Computed values

Q: What does r2SCAN+rVV10//rev-vdW-DF2 give for the reaction Si2H6* + F* → SiH3SiH2* + HF* on Si-terminated Mo3Si(110) (remark: not checked against measurements; an adsorbate has partly split)?
A: The energy of reaction with all species adsorbed separately is 0.60 eV.

Q: What does RPBE//rev-vdW-DF2 give for the reaction Ru(CH3NC(CH3)NCH2)* → Ru* + CH3NC(CH3)NCH2* on Ru(10-11) (remark: this method puts whole depositions too far uphill)?
A: The energy of reaction with all species adsorbed separately is -0.20 eV.

Q: What does RPBE//r2SCAN+rVV10 give for the etch step (*Si)2(*SiI)SiI + I2(g) → (*Si)2SiI2 + *SiI2 (I2 breaking the Si-Si dimer bond) on Si(100)-(2×1) slab fully I-capped at the dimers, one I per dimer atom (1.18 nm² cell) (remark: not checked against measurements; a ligand bridges two atoms, which the equation doesn't show; includes the strain of a crowded layer; other bonds change too)?
A: The energy change from the separated reactants to the product is 3.34 eV.

Task: estimate the rev-vdW-DF2 result for the surface reaction CCHCHCCHO* + O* ⟶ CCHCHCCO* + OH* on the Rh(211) slab (remark: not checked against measurements).
Answer: energy of reaction with all species adsorbed separately -0.16 eV

Q: What does RPBE//rev-vdW-DF2 give for the reaction SiH2N(C(CH3)(NCH3))(CH3)* → SiHN(C(CH3)(NCH3))(CH3)* + H* on Si-terminated CoSi2(111) (remark: not checked against measurements)?
A: The energy of reaction with all species adsorbed separately is -0.05 eV.

Q: What does ωB97M-V//r2SCAN+rVV10 give for the reaction O-H* + HfI4 → O-HfI3* + HI at a full inhibitor layer of (dimethylamino)trimethylsilane (bound by SiMe3(NMe2) + H* → SiC3H9* + C2H7N; 2.8 per nm²) on amorphous SiO2 with 4.1×10¹⁴ OH/cm² (1.45 nm² cell) (remark: not checked against measurements; one patch of a glass that a learned potential made; the slab has a lower form)?
A: The energy of the adsorbed products relative to the separated reactants is 0.75 eV and the net reaction energy with reactants and products at infinite separation is 0.77 eV.

Q: What does rev-vdW-DF2 give for conversion of the ring species cyclo[C(CH2CH3)CH2CH2CH2CH2CH2]* to cyclo[C(CH2CH3)CH2CH2CH2CH2CH]* with release of H* onto Mo(321) (remark: not checked against measurements)?
A: The energy of reaction with all species adsorbed separately is -0.70 eV.

Task: estimate the optB88-vdW//r2SCAN+rVV10 result for the reaction C2H3O2* + H* → AcOH at a full inhibitor layer of acetic acid (bound by AcOH + NH2* → C2H3O2* + NH3; 4.3 per nm²) on amorphous Si3N4 with 4.3 NH2 and 4.3 NH per nm² (1.16 nm² cell) (remark: r2SCAN+rVV10 missed its lab check on layers' densities and losses; its edge-sharing tetrahedra may be unusually reactive; one patch of a glass that a learned potential made; the slab has a lower form).
Answer: ΔE_rxn to the adsorbed products 1.94 eV, E_rxn, separated final state 4.05 eV and ΔE_des (gaseous product) 2.12 eV